{"compound": "CrF4", "space_group": "C2", "method": "r2SCAN+U", "calculated band gap [eV]": 1.14}
{"compound": "ZrIrSi", "space_group": "Pnma", "method": "r2SCAN", "density [g/cm³]": 10.75, "energy above competing phases [meV/atom]": -117, "cohesive energy [eV/atom]": 7.03, "states at Fermi level [per eV per atom]": 0.56}